Simulation summary

* AlCu<sub>3</sub>FePd<sub>3</sub> (space group P-4m2): EAM (force field) wavenumber of the lowest-lying optical phonon at the Brillouin zone centre (negative if imaginary) 98.73 cm⁻¹
* niobium monoxide (space group Pm-3m): MACE-MPA-0 (machine-learned potential) wavenumber of the lowest-lying optical phonon at the Brillouin zone centre (negative if imaginary) 63.67 cm⁻¹
* WMo3S8 (space group P-6m2), -2.4% biaxial strain in the (0001) plane, other dimensions held: rVV10 wavenumber of the lowest-lying optical phonon at the Brillouin zone centre (negative if imaginary) 20.80 cm⁻¹
* ordered Hg<sub>0.5</sub>Zn<sub>0.5</sub>Te (space group R3m), (0001) plane strained biaxially by -1.2%: DFT-PBEsol wavenumber of the lowest-lying optical phonon at the Brillouin zone centre (negative if imaginary) 27.93 cm⁻¹
* CaCu<sub>2</sub>O<sub>2</sub> (space group I4<sub>1</sub>/amd): DFT-PBE wavenumber of the lowest-lying optical phonon at the Brillouin zone centre (negative if imaginary) -26.24 cm⁻¹, average ε<sub>∞</sub> 6.405, direction-averaged n(0) 2.531
* BeS<sub>4</sub>Zn<sub>3</sub> (space group P3m1): SevenNet-0 (machine-learned potential) wavenumber of the lowest-lying optical phonon at the Brillouin zone centre (negative if imaginary) 60.21 cm⁻¹
* ordered Ge<sub>0.25</sub>Si<sub>0.75</sub>O<sub>2</sub> (space group Immm): rigid-ion Morse (force field) wavenumber of the lowest-lying optical phonon at the Brillouin zone centre (negative if imaginary) 182.2 cm⁻¹
* In<sub>2</sub>CH<sub>2</sub> (space group I-4m2), constrained to the Y<sub>2</sub>CH<sub>2</sub> lattice: DFT-PBEsol wavenumber of the lowest-lying optical phonon at the Brillouin zone centre (negative if imaginary) -661.0 cm⁻¹